With DFT (r2SCAN), we obtain for PuOsSi (Pnma) a magnetic moment per atom of 0.0 μ_B/atom.

With r2SCANh, we obtain for AgCdGaTe3 (Cm, No. 8) a magnetic moment per atom of 0.0 μ_B/atom.